Calculated properties

beta-Ga2O3 in C2/m, W on Ga's site, octahedral Ga site, charge +2, 1 unpaired electron | DFT (PBEsol) | d(W–O) for the 5th–6th nearest O atoms: 2.07 Å | W–O stretching force constant for the 5th to 6th nearest O atoms: 5.6 eV/Å²